First-principles data

| Crystal | Symmetry | Case | Theory | Remark | Result |
|---|---|---|---|---|---|
| zinc-blende GaAs | F-43m | Zr on Ga's site, in its lowest form at each charge | HSE06 | - | defect relaxation volume for q = 0 13.8 Å^3; (dE_f/dε_∥)_min over orientations, (001) biaxial strain, tension positive, q = 0 -85 meV/%; biaxial strain coefficient of the defect formation energy ((001) plane, tensile positive), highest value over all orientations, charge state 0 -44 meV/%; minimum ∂E_form/∂ε over orientations, uniaxial tension along [110] with lateral relaxation, charge state 0 -42 meV/%; highest slope of formation energy vs. tensile strain among defect orientations, uniaxial stress along [110], charge 0 -21 meV/% |
| aqueous HF-assisted H₂O₂ oxidation of the Ge-H bond of Ge(GeH₃)₃-H, a cluster model for germanium | - | 3 additional explicit water molecules, 1 M preassociated etchant, single-step oxidation | ωB97M-V/SMD//B3LYP-D4 | this method missed its lab check; probably too high, as this functional overestimates saddles with a long O-O bond | electronic energy of the transition state relative to the separated reactants (Ge-O forms, H-O forms, Ge-H breaks, O-O breaks and H transfer) 97.2 kJ/mol |
| C interstitial (C_i) near the interface, nitrided SiO₂ on 4H-SiC polar faces | - | 5.5 Å into the amorphous SiO2 from interface 1, the Si face, (0001), of 4H-SiC against nitrided SiO2, bonded to 1 O + 1 Si at charge +2, bonded to 1 O + 2 Si at charge -1 | HSE06 | one site in one model; includes a wider rearrangement of the stack; this method missed its lab check; includes rebonding | configuration coordinate displacement ΔQ for the +2/0 transition 10.5 amu^½ Å |
| reaction cyclo[CCCH2CCHCHCHCH]* → CH2CCHCHCHCHCC* on Al/Cu-terminated θ-CuAl2(101) | - | - | harmonic transition-state theory on rev-vdW-DF2 | this method missed its lab check on barriers | log₁₀ of the forward rate constant k_f (s⁻¹) at 200 °C 2.5; log₁₀ of the forward rate constant k_f (s⁻¹) at 300 °C 4.6; log₁₀ of the forward rate constant k_f (s⁻¹) at 400 °C 6.1; decadic logarithm of the backward rate coefficient in s⁻¹ at 300 °C 4.3 |
| quartz (silica) | P3₂21 | P_Si–Ga_Si complex, charge +1, spin 1/2, about C1 symmetry, nucleus: P with 4 O at 1.50 to 1.54 Å, part of the defect, 4.32 Å from the atom with the most spin | DD-PBE0 on HSE06 geometries | HSE06, which gave the structure, may spread the hole too far; the isotropic part lacks core polarization | isotropic ³¹P hyperfine coupling constant -1.52 MHz; ³¹P dipolar HFC A_dip (A∥ = A_iso + 2A_dip) 0.30 MHz |
| interstitial-type O defect near the boundary of non-crystalline ZrO₂ on non-crystalline Al₂O₃ | - | amorphous ZrO₂ layer, 3.2 Å away from interface 2, bonded to 2 oxygen when the charge is +2 and to 3 zirconium when it is -2 | HSE06 | one site in one model; its depth differs with its charge; this method missed its lab check | E_t − E_v (+2/+1), a-ZrO₂ 1.13 eV; E_c − E(+2/+1), amorphous ZrO₂ 3.93 eV; E_t − E_v (+2/+1), a-Al₂O₃ 0.75 eV; E_c − E(+2/+1), amorphous Al₂O₃ 4.69 eV |
| PtI* + * → Pt* + I* on Pt(111), with * a surface site | - | - | rev-vdW-DF2 | this method puts whole depositions too far uphill | ΔE of reaction with adsorbates at infinite separation 0.11 eV |
| hydroxylated α-Al₂O₃(0001), with 15.3 bridging OH per nm² | - | reaction O-H* + Ta(OEt)5 → O-Ta(OEt)4* + EtOH (first ligand exchange), 1.37 nm² supercell | r²SCAN+rVV10 | - | zero-point vibrational energy (ZPVE) correction to the adsorption energy prior to reaction -0.03 eV; ZPE(separated products) − ZPE(separated reactants) -0.03 eV |